First-principles data

| compound | space group | system | functional | remark | result |
|---|---|---|---|---|---|
| TaN | - | (10-10) surface slab, ca. 8 Å thick, outermost tantalum exchanged for ruthenium | DFT-PBEsol | - | mean nearest-neighbour (NN) spacing 2.034 angstrom; out-of-plane distance between the outermost atoms 5.460 angstrom; distance from a substituted site to the nearest host atom in the film 2.009 angstrom |
| (11-20)-oriented Sc2InAlN4 surface | P3m1, trigonal | film thickness 5.2 Å | PET-OMAD-S+D3(BJ) (machine-learned potential) | - | surface formation energy 1.96 J/m^2 |
| Pb2SnGeS4 | Pm, monoclinic | two-dimensional structure, 1L | DFT (LDA) | doubtful | electron affinity χ 3.00 eV |
| Ca6Ge2SO | C2/m, monoclinic | - | DFT (LDA) | - | bulk elastic modulus 53 GPa |
| ordered Mg0.5Zn0.5O | Pmma, orthorhombic | In-for-Zn substitution, substituted fraction x = 1/8 | PBE+D3(BJ) | - | substitution energy E_sub 1.35 eV |
| (010)-oriented Na2LiRh3O6 surface | C2/m, monoclinic | film thickness 14.1 Å | r2SCAN0 | doubtful: the step to a band edge, which was taken from another method's bands, may not hold here | ionization energy 4.65 eV |
| Y2Sc2AlPN4 | Imm2, orthorhombic | - | PET-OMat-S (machine-learned potential) | - | volume per atom 14.8 Å³ per atom |
| (110)-oriented Rb2KScH6 surface | Fm-3m, cubic | film thickness 13.0 Å | DFT-PBEsol | - | ionization energy 4.62 eV |
| MnO | - | (001) surface slab, ca. 11 Å thick, outermost manganese exchanged for magnesium | DFT-PBEsol | - | mean nearest-neighbour (NN) spacing 2.128 angstrom; out-of-plane distance between the outermost atoms 8.784 angstrom; distance from a substituted site to the nearest host atom in the film 2.064 angstrom |
| MnNi2Si | - | (110) surface slab, thickness ≈ 8 Å | DFT (LDA) | - | WF 4.91 eV |
| NiCu2 | Fm-3m | - | DFT (r2SCAN) | doubtful: it includes the strain energy of another functional's geometry | E_f 0.49 eV atom⁻¹ |
| BaSrTi2O6 | P4mm | neutral O vacancy (site 1 of 4), 30-atom cell, from the pure elements | DFT-PBE | - | formation energy E_f 5.29 eV |